Calculated properties

We ran HSE06+SOC on MgAl2O4 spinel (space group Fd-3m) and found that its theoretical widest gap near the Fermi level is 7.181 eV and its theoretical gap between filled and empty levels is 7.181 eV.

We ran HISS+SOC on the (100) surface of Nb4N5 (space group I4/m) (3.4 Å film) (remark: doubtful: it includes the strain energy of another functional's geometry) and found that its surface energy is 1.95 J/m2.

We ran HSE06 on a (110)-oriented AgAl$_8$ surface (space group I4/mmm) (film thickness 12.1 Å) (remark: doubtful: it includes the strain energy of another functional's geometry) and found that its surface energy is 1.01 J/m2.

We ran r2SCAN+D3(BJ) on a nanosheet of RhTeBr and found that its ionization energy is 5.66 eV.

We ran optB88-vdW on a neutral Mo-on-Sn antisite defect (Mo$_{\mathrm{Sn}}$) (9-fold site) in MoSn$_5$ (space group I4/mcm) (molybdenum-rich, 24 atoms/cell) (remark: doubtful: it includes the strain energy of another functional's geometry) and found that its defect formation energy is 1.85 eV.

When neutral H at an interstitial site (H$_{\mathrm{i}}$) in ordered Hf$_{0.5}$Ti$_{0.5}$Br$_3$ (space group P$\bar{3}$1m) (supercell of 24 atoms) is calculated with r2SCAN+D3(BJ), the largest shift of a host atom is 0.568 Å.

We ran PBEsol on Li$_4$Sr$_2$AsPH$_2$ (space group Amm2) and found that its volume is 16.3 Å³/atom.

We ran PBEsol on a film, in (001) orientation, of ZnWO$_4$ (approximately 8 Å in thickness, {101}-oriented in the parent tetragonal frame, selenium in place of the outermost oxygen) and found that its work function is 5.67 eV.